DFT results

DFT-PBEsol run on Cr1 O4 Pb1 (space group Cmmm), lattice parameters set to CrSnO4 values finished: magnetic moment = 0.33 Bohr magnetons per atom